triclinic C12H11CdN5O6 [#2]; r²SCAN+rVV10; mean net atomic charge of Cd from Bader analysis: 1.36 e; mean net atomic charge of C from Bader analysis: 0.26 e; mean net atomic charge of O from Bader analysis: -0.57 e; mean net atomic charge of N from Bader analysis: -0.46 e; mean net atomic charge of H from Bader analysis: 0.12 e
Ca4Au [Fdd2]; r2SCAN; real permittivity ε′ at 633 nm: -9.7; ε″(633 nm): 5.1
monoclinic Pr2ZnPdO6 (praseodymium zinc palladium oxide) [#14]; r2SCAN; E_form: -2.4 eV/atom
orthorhombic Cr-Co-Al compound CrCo5Al6 [#65]; r2SCAN; cell volume per atom: 12 Å³/atom
SrNi2Al [P63/mmc]; r2SCAN; imaginary dielectric function ε_2 (interband only) at 3 eV: 8.3; imaginary dielectric function ε_2 (interband only) at 5 eV: 3.0
orthorhombic Na4CoAuO5 (sodium cobalt gold oxide) [#63]; r²SCAN+U; Weiss temperature: -14 K
tetragonal LaCoB (lanthanum cobalt boride) [#129]; r²SCAN+rVV10; average interband ε₂ between 800 and 2500 nm: 29
rhombohedral Ba-Pt-Au compound Ba3Pt7Au2 [#166]; r2SCAN; electron occupation of the 5p subshell per barium atom: 6.0; centre of gravity of the occupied Ba 5p states with respect to the Fermi energy: -13.26 eV; electron occupation of the 5d subshell per platinum atom: 9.2; centre of gravity of the occupied Pt 5d states with respect to the Fermi energy: -2.82 eV; electron occupation of the 5d subshell per gold atom: 9.7; centre of gravity of the occupied Au 5d states with respect to the Fermi energy: -4.45 eV
tetragonal LaY2GaC (lanthanum yttrium gallium carbide) [#123]; r2SCAN; mean Bader atomic volume of lanthanum: 24.1 Å^3; mean Bader atomic volume of yttrium: 18.4 Å^3; mean Bader atomic volume of gallium: 43.7 Å^3; mean Bader atomic volume of carbon: 19.0 Å^3
tetragonal Ag-Zn compound Ag4Zn [#87]; r2SCAN (remark: metallic, and in good metals electrons carry most of the heat); ratio of bulk to shear moduli (K/G): 4.35; longitudinal acoustic velocity: 3.71 km/s; transverse elastic wave velocity v_t: 1.56 km/s; Debye sound velocity v_D: 1.76 km/s; Debye temperature θ_D: 205 K; theoretical minimum κ_L: 0.58 W/mK
orthorhombic Ru-Cu-Al compound Ru2CuAl3 [#65]; r2SCAN; magnitude of e²qQ/h at the Cu site: 25.5 MHz; highest NQR transition frequency for Cu: 12.8 MHz
triclinic C14H14CuN4O6 [#2]; r²SCAN+rVV10; ratio of bulk to shear moduli (K/G): 2.31; longitudinal acoustic velocity: 3.87 km/s; transverse elastic wave velocity v_t: 2.03 km/s; Debye sound velocity v_D: 2.27 km/s; Debye temperature θ_D: 316 K; theoretical minimum κ_L: 0.97 W/mK
tetragonal ordered BaHf0.5Ti0.5O3 [#99]; r2SCAN; valence-band hole effective mass within the ab plane: 1.1 m_e
Sc6GeTe3S2 [C2/m]; r2SCAN; R(450 nm): 31 %; R(550 nm): 35 %; R(633 nm): 39 %; R(650 nm): 40 %
rhombohedral Sc2PS [#166]; r2SCAN; R(450 nm): 31 %; R(550 nm): 25 %; R(633 nm): 20 %; R(650 nm): 19 %
VCo2Pt6 [Fmmm]; r2SCAN (remark: metallic, and in good metals electrons carry most of the heat); ratio of bulk to shear moduli (K/G): 2.38; longitudinal acoustic velocity: 4.63 km/s; transverse elastic wave velocity v_t: 2.41 km/s; Debye sound velocity v_D: 2.69 km/s; Debye temperature θ_D: 331 K; theoretical minimum κ_L: 0.90 W/mK